First-principles data

[RPBE-D3//r2SCAN+rVV10] MeCHO adsorbed on amorphous SiO2 with 2.1 OSiMe3 and 2.1 OH per nm², associative (non-dissociative) adsorption at 0.69 nm⁻² (remark: not checked against measurements; distant slab atoms move, so it may depend on the cell's size; one small patch, and a learned potential made the glass; the surface is metastable, as it has a lower form; at best metastable, as a reacted form is lower in r2SCAN+rVV10): ΔE_ads (negative means binding) = -0.48 eV